We ran PET-OMat-S (machine-learned potential) on Ga2MgTe4 (C2, #5) and found that its mean atomic volume is 33.5 Å^3/atom.

We ran SOGGA on Lu2SbO2 (I4/mmm, #139) and found that its mean atomic volume is 17.9 Å^3/atom.